DFT results

* InAsTe₃ in P2₁/m: Boltzmann equation in r2SCAN+rVV10 (remark: without scattering by electrons) κL,max/κL,min (r2SCAN+vdW, 300 K) 3.37, minimum over directions of the lattice thermal conductivity (LTC) at 300 K using r²SCAN with a dispersion correction 0.48 W m⁻¹ K⁻¹, lattice thermal conductivity (κxx + κyy + κzz)/3 at 300 K (r2SCAN, BTE) 1.11 W m⁻¹ K⁻¹
* CrOF in Pmmn: Boltzmann equation in r2SCAN+rVV10 (remark: without scattering by spins) κL,max/κL,min (r2SCAN+vdW, 300 K) 14.2, smallest principal value of the lattice thermal conductivity tensor at 300 K from the Boltzmann transport equation with r²SCAN 6.41 W m⁻¹ K⁻¹, lattice thermal conductivity (κxx + κyy + κzz)/3 at 300 K (r2SCAN, BTE) 47.81 W m⁻¹ K⁻¹
* Cu₂Te in C2/m: Boltzmann equation in r2SCAN+rVV10 (remark: without scattering by electrons; metallic, and in good metals electrons carry most of the heat; the lattice part leaves out scattering by electrons, so may be too high) κL,max/κL,min (r2SCAN+vdW, 300 K) 2.73, minimum over directions of the lattice thermal conductivity (LTC) at 300 K using r²SCAN with a dispersion correction 0.78 W m⁻¹ K⁻¹, lattice thermal conductivity (κxx + κyy + κzz)/3 at 300 K (r2SCAN, BTE) 1.56 W m⁻¹ K⁻¹; vs lab value: Cu2Te (phase not stated): thermal conductivity = 4 W/(m K) (polycrystal, 300 K, spark plasma sintered, heavily p-type from Cu vacancies, total conductivity)
* GaAl₂P₃ in Cc: Boltzmann equation in r2SCAN+rVV10 κL,max/κL,min (r2SCAN+vdW, 300 K) 1.14, minimum over directions of the lattice thermal conductivity (LTC) at 300 K using r²SCAN with a dispersion correction 35.3 W m⁻¹ K⁻¹, mean fractional phonon linewidth ⟨Γ/ω⟩ at T = 300 K from vdW-corrected r²SCAN 0.4 %, lattice thermal conductivity (κxx + κyy + κzz)/3 at 300 K (r2SCAN, BTE) 37.91 W m⁻¹ K⁻¹
* CrSiS3 in R-3: Boltzmann equation in r2SCAN+rVV10 (remark: without scattering by spins) κL,max/κL,min (r2SCAN+vdW, 300 K) 16.0, smallest principal value of the lattice thermal conductivity tensor at 300 K from the Boltzmann transport equation with r²SCAN 2.96 W m⁻¹ K⁻¹, lattice thermal conductivity (κxx + κyy + κzz)/3 at 300 K (r2SCAN, BTE) 32.47 W m⁻¹ K⁻¹
* In3AsP2 in Cc: Boltzmann equation in r2SCAN+rVV10 κL,max/κL,min (r2SCAN+vdW, 300 K) 1.13, minimum over directions of the lattice thermal conductivity (LTC) at 300 K using r²SCAN with a dispersion correction 29.74 W m⁻¹ K⁻¹, mean fractional phonon linewidth ⟨Γ/ω⟩ at T = 300 K from vdW-corrected r²SCAN 0.7 %, lattice thermal conductivity (κxx + κyy + κzz)/3 at 300 K (r2SCAN, BTE) 31.44 W m⁻¹ K⁻¹
* ZrTeS in P3m1: Boltzmann equation in r2SCAN+rVV10 (remark: without scattering by electrons) κL,max/κL,min (r2SCAN+vdW, 300 K) 6.36, smallest principal value of the lattice thermal conductivity tensor at 300 K from the Boltzmann transport equation with r²SCAN 1.91 W m⁻¹ K⁻¹, lattice thermal conductivity (κxx + κyy + κzz)/3 at 300 K (r2SCAN, BTE) 8.74 W m⁻¹ K⁻¹
* In5SnSb3Te in P1: Boltzmann equation in r2SCAN+rVV10 (remark: without scattering by electrons) κL,max/κL,min (r2SCAN+vdW, 300 K) 1.04, minimum over directions of the lattice thermal conductivity (LTC) at 300 K using r²SCAN with a dispersion correction 5.58 W m⁻¹ K⁻¹, lattice thermal conductivity (κxx + κyy + κzz)/3 at 300 K (r2SCAN, BTE) 5.69 W m⁻¹ K⁻¹
* AgCuZnSnTe₄ in I-4: Boltzmann equation in r2SCAN+rVV10 (remark: without scattering by electrons) κL,max/κL,min (r2SCAN+vdW, 300 K) 1.2, minimum over directions of the lattice thermal conductivity (LTC) at 300 K using r²SCAN with a dispersion correction 2.94 W m⁻¹ K⁻¹, lattice thermal conductivity (κxx + κyy + κzz)/3 at 300 K (r2SCAN, BTE) 3.33 W m⁻¹ K⁻¹